With r²SCAN, we obtain for a (001) slab of C2NTi6 (P4_2/mnm, no. 136) (9.2 Å film) a surface energy per unit area of 3.18 J/m².
Calculations on ScBi2S4Cl (C2/m) with GGA-PBEsol (remark: doubtful: it relaxed to a cell whose proportions differ from the given one's by over 8%) yield a conduction-band effective mass of 0.25 m_e.
With r²SCAN, we obtain for the point defect Ni_Cu in CaCu3Ir4O12 (Im-3, no. 204) (1 in 6) a DOS within ~0.4 eV of E_F of 0.653 states/eV per atom.
With r²SCAN, we obtain for the point defect Ni_Cu in AuCuSi2Y2 (P-6m2, no. 187) (1 in 4) a DOS within ~0.4 eV of E_F of 0.386 states/eV per atom.